DFT results

At the dielectric-dependent PBE0 level, the a-Al$_{0.6}$Ta$_{0.4}$O$_{1.9}$/4H-SiC interface (remark: a learned potential made the glass) shows a calculated electronic band gap of the insulating layer of 6.49 eV.